| crystal | space group | case | functional | remark | result | observed |
|---|---|---|---|---|---|---|
| AlGaN2 | Cm, no. 8 | +0.5% uniaxial strain along [010] | MACE-MPA-0+D3(BJ) (machine-learned potential) | - | energy relative to the unstrained cell 0.258 meV/atom; uniaxial stress, positive in tension 1.451 GPa | - |
| AlGa | C2/m, no. 12 | +3% biaxial strain in the (001) plane | PBEsol | doubtful: the k-mesh, or the interpolation on it, may be too coarse | density of states within about 0.2 eV of the Fermi level 0.385 states/eV per atom | - |
| W3Ag | P2/m | +3% biaxial strain in the (010) plane | PBE | - | longest distance from W to its first shell of neighbours 3.503 Å; strain normal to the (010) plane -2.751 % | - |
| Pb4Ta3Zr3 | Amm2, no. 38 | - | PET-OMat-S (machine-learned potential) | - | volume 22.5 Å³/atom | - |
| N3Sc2Y | C2/m, no. 12 | - | PBE | - | density of states within about 0.4 eV of the Fermi level 0.039 states/eV per atom | - |
| ZrCr4N5 | R-3m | - | r2SCAN | - | calculated band gap 0.00 eV | - |
| InGaAl2P4 | P-4m2 | - | PBE | - | formation energy -0.47 eV/atom | - |
| ClNSr2 | R-3m, no. 166 | -1% biaxial strain in the (0001) plane | PBEsol | - | static dielectric constant 14.9 | - |
| BiClTe | - | isolated sheet | LDA | - | ionization energy 6.00 eV | - |
| CoTe2Zn | R3m, no. 160 | - | PBEsol | - | net magnetic moment 0.38 μB/atom | - |
| CHfN3Ti3 | Amm2, no. 38 | +2.25% biaxial strain in the (100) plane, other dimensions held | vdW-DF-C09 | - | density of states within about 0.2 eV of the Fermi level 0.375 states/eV per atom; energy relative to the unstrained cell 20.70 meV/atom; mean in-plane stress, positive in tension 13.58 GPa | - |
| O9Pb3Ti2Zr | Pm, no. 6 | +3.6% biaxial strain in the (001) plane, other dimensions held | PBEsol | doubtful | mean electron effective mass 1.15 m_e | - |
| HfZrAs2I2 | - | sheet | PBE | doubtful | ionization energy 4.47 eV | - |
| K2NbO6Ta | P4/mmm, no. 123 | - | SCAN | doubtful: it includes the strain energy of another functional's geometry | formation energy -2.83 eV/atom | - |
| O4SiTi | F-43m, no. 216 | +0.75% biaxial strain in the (001) plane | LAK | - | volume 20.7 Å³/atom | - |
| Co3Cu2 | Immm, no. 71 | +0.8% uniaxial strain along [100] | MEAM (force field) | - | energy relative to the unstrained cell 0.461 meV/atom; uniaxial stress, positive in tension 1.580 GPa | - |
| O6PbSrZr2 | P4/mmm, no. 123 | - | r2SCAN | doubtful | mean electron effective mass 0.82 m_e | - |
| Gd2Hf2O7 | Fd-3m | - | PBE+U | - | formation energy -3.99 eV/atom | - |
| CdGeO6SiZn | R3, no. 146 | +1% uniaxial strain along [0001] | PBEsol | - | mean electron effective mass 0.25 m_e | - |
| RbOs2Se6 | Fd-3m | - | MACE-MPA-0 (machine-learned potential) | - | bulk modulus 38 GPa | - |
| O8Ta3Ti | P2/m, no. 10 | - | MACE-MPA-0 (machine-learned potential) | - | volume 11.7 Å³/atom | - |
| As2BGa | P-4m2, no. 115 | - | PBEsol | - | volume 17.8 Å³/atom | - |
| Ge3Ni3PtSi | Pm, no. 6 | - | PBEsol | - | volume 13.6 Å³/atom | - |
| Ag3Sb | P-6m2, no. 187 | +1% biaxial strain in the (0001) plane | PBEsol | - | calculated band gap 0.00 eV | unstrained Ag3Sb (phase not stated): band gap 0 eV (metallic, no gap) |